Crystal, Space group, System, lab value, Functional, Remark, Result
ferroelectric LiTaO3, R3c, "Au substituting for Ta, 1 in 14", -, DFT (PBEsol), -, substitution energy 11.39 eV
MgHfPtZn (110), "F-43m, No. 216", 4.5 Å film, -, DFT (LDA), -, work function 3.72 eV
Mo2Si3Ge, "Amm2, No. 38", -, -, DFT (PBEsol), -, volume 13.7 Å³ per atom
Y3PSb2, I4/mmm, "(100) surface, 8.4 Å film", -, DFT (PBEsol), -, surface energy 1.17 J/m²
neptunium dodecaboride (001), "Fm-3m, No. 225", 7.4 Å film, -, DFT (r2SCAN), -, density of states within about 0.2 eV of the Fermi level 0.233 states/eV per atom; spin polarisation near the Fermi level -32.95 %; largest spin moment on one atom 3.028 μB
UPS, P4/nmm, "neutral P-on-S antisite, 24-atom cell, from the pure elements", -, MACE-MPA-0 (machine-learned potential), -, formation energy 1.08 eV
LaAuSn (11-20), "P6_3mc, No. 186", 7.1 Å film, -, hybrid DFT (HSE06), -, calculated band gap 0.00 eV
tantalum digermanide, "P3_212, No. 153", "Si at the Ge position, 1 in 18", -, BLYP, doubtful: it includes the strain energy of another functional's geometry, substitution energy -0.24 eV
δ′-dititanium nitride, "I4_1/amd, No. 141", "Ta at the Ti position, 1 in 20", -, hybrid DFT (HSE06), doubtful: it includes the strain energy of another functional's geometry, substitution energy 0.78 eV
SrAl2TiO6 (010), "C2/c, No. 15", 11.0 Å film, -, hybrid DFT (HSE06), -, ionization potential 7.51 eV
Ga4Al3AsSb6, "P1, No. 1", "neutral As on the Al site (site 1 of 3), 42-atom cell", -, DFT (PBEsol), -, calculated gap between filled and empty levels 0.000 eV
InSb2Se, -, "neutral In monovacancy in a sheet, 36-atom cell", -, hybrid DFT (HSE06), doubtful, work function 5.38 eV
LuSBr, "Pmmn, No. 59", "Se at the S position, 1 in 8", -, rev-vdW-DF2, -, calculated widest gap near the Fermi level 2.569 eV; calculated gap between filled and empty levels 2.569 eV
5H-CaAlSi, P-6m2, -, -, BLYP, -, density of states within about 0.4 eV of the Fermi level 0.361 states/eV per atom
Sr2Pd4GeBi3, P-4m2, "neutral Pd-on-Bi antisite (4-fold site), 30-atom cell", -, MS-B86bl, -, density of states within about 0.4 eV of the Fermi level 0.515 states/eV per atom
BaMg5Au2, "Immm, No. 71", -, -, PET-OMAD-S (machine-learned potential), -, shear modulus (Hill average) 17.41 GPa; Young's modulus (Hill average) 45.68 GPa; Poisson's ratio (Hill average) 0.312; longitudinal speed of sound in a polycrystal 3.368 km/s; transverse speed of sound in a polycrystal 1.762 km/s; elastic Debye temperature 203.0 K
Ti2CSb, P63/mmc, "(10-10) surface, 8.3 Å film", -, r2SCAN+SOC, doubtful: it includes the strain energy of another functional's geometry, surface energy 2.23 J/m²
Cu2B2S2TeSe, C2, -, -, DFT (PBEsol), doubtful: two programs disagree under PBEsol, mean electron effective mass 0.42 electron masses
vanadium(IV) oxide, "Pbca, No. 61", -, "VO2 (monoclinic M1, P21/c): optical gap 0.6 eV", HSE12s, -, calculated band gap 2.62 eV
CuIn3P2Te2, P-4m2, "Si substituting for P, 1 in 8", -, hybrid DFT (HSE06), -, calculated widest gap near the Fermi level 0.800 eV; calculated gap between filled and empty levels 0.000 eV
Sb4CuNiC2S4, Cm, -, -, optPBE-vdW, doubtful: it includes the strain energy of another functional's geometry, formation energy 0.33 eV per atom
YScCTe, "P6_3mc, No. 186", "neutral Te monovacancy, 32-atom cell, from the pure elements", -, DFT (PBEsol), -, formation energy 2.65 eV
MnTa2F12, P-1, "sheet, 2 layers", -, SOGGA, -, net magnetic moment 0.33 μB per atom
BaSn2Te3, "C2/c, No. 15", -, -, DFT (PBEsol), -, formation energy -0.73 eV per atom